- AlN(10-10) (clean surface), surface Al atom (bonded to 3 N, and to O of the adsorbate; 0.1 Å above the adsorbate-free surface's top heavy atom) beside the adsorbed product of the step MoO2Cl2 → MoO2Cl* + Cl*, adsorption density 1.08 nm⁻²: r2SCAN+rVV10 (remark: the product may have lower forms) shortest bond length Al-N 1.87 Å, longest bond length Al-N 1.93 Å, bond length Al-O (to the adsorbate) 1.76 Å